We ran HSE06 on ordered CoGa0.8Al0.2 in P4/mmm (uniaxial strain ε = +1.5% along [110]) (remark: doubtful: the average over energy may be far from the value at the Fermi level itself, and can even change the other way) and found that its mean density of states in a window of roughly ±0.2 eV centred on E_F is 0.274 states/eV per atom. When Cl4 I2 Na2 Sn1 in I4/mmm is calculated with r2SCAN, the ΔE_f is -1.28 eV atom⁻¹. When Ti2TaAl in P4/mmm is calculated with PBEsol+DMFT, the largest screened d-shell local moment in the paramagnetic phase is 0.133 μB, the maximum instantaneous local moment of a d shell is 1.637 μB and the QP mass enhancement is 1.122. We ran HSE06 on Cl6 Ga1 Y1 in R-3 (fixed BiGaCl6 cell) and found that its calculated E_g^dir is 4.547 eV, its isotropic shear modulus μ (Hill approximation) is 18.04 GPa, its isotropic Young's modulus in the Voigt–Reuss–Hill (VRH) scheme is 41.62 GPa, its second-order elastic constant C11 is 37.81 GPa, its second-order elastic constant C12 is -0.85 GPa and its second-order elastic constant C13 is 16.09 GPa.